Computed values

Al2S4Sr (space group #97) by r²SCAN => effective mass of electrons 0.66 m_0
FeTe3O7Cl (space group P21/c) by HSE => size of the largest magnetic moment inside any iron atomic sphere 3.88 Bohr magnetons, size of the largest magnetic moment inside any oxygen atomic sphere 0.16 Bohr magnetons
Co3Rh (space group Pm-3m) by r²SCAN => small-sphere absorption in water over the 400–700 nm range 12 μm²/μm³, small-sphere absorption in water over the 700–1350 nm range 4.0 μm²/μm³
Ni9Pt2Sb (space group #123) by r²SCAN => Ni 3d orbital occupancy per atom 8.8, centre of gravity of the occupied Ni 3d states with respect to the Fermi energy -2.07 eV, Pt 5d orbital occupancy per atom 9.1, centre of gravity of the occupied Pt 5d states with respect to the Fermi energy -3.91 eV, Sb 5s orbital occupancy per atom 1.6, centre of gravity of the occupied Sb 5s states with respect to the Fermi energy -11.11 eV
Fe12P5 (space group #155) by r²SCAN => theoretical VBM–CBM gap 0.00 eV
FeMo4O15Sr5 (space group #1) by r2SCAN+U => compression modulus 169 GPa
Sr2La2CuTi3O12 (space group P4/mmm) by r²SCAN => net magnetization 0.00 Bohr magnetons per atom
Cl4Cs2O2Re (space group #139) by r2SCAN+rVV10 shifted to the HSE06 gap => ordinary refractive index at 589 nm 1.99, c-axis refractive index at 589 nm 2.03
Mn2FeGe5 (space group P-4n2) by r²SCAN => Ge 4p orbital occupancy per atom 2.7, centre of gravity of the occupied Ge 4p states with respect to the Fermi energy -4.35 eV
As4AtO6Rb (space group #191) by r2SCAN+rVV10 => E_form -1.39 eV per atom
FeIr2Pt (space group P2/m) by HSE => theoretical VBM–CBM gap 0.00 eV
O12PaPu6 (space group #148) by r²SCAN => absolute value of the spin moment μ_S at the Pu site (SOC included) 4.05 Bohr magnetons, total spin mag. moment incl. SO coupling 28.12 μB per formula unit
Co8In (space group #139) by r²SCAN => E_form 0.10 eV per atom
NaVP2S6 (space group Fdd2) by r²SCAN => m(V) 1.73 Bohr magnetons
Na3Se6Sn2U (space group #12) by r2SCAN+rVV10 => hole effective mass along [100] 0.60 m_0, effective hole mass parallel to b 0.63 m_0, effective hole mass along the ab-plane normal 12 m_0
C16H18BrNO2 (space group #4) by r2SCAN+rVV10 => m_e* at 2° from the (100) plane normal 2.3 m_0, electron effective mass along the b axis 3.6 m_0, electron effective mass m_e* at 2° from c 22 m_0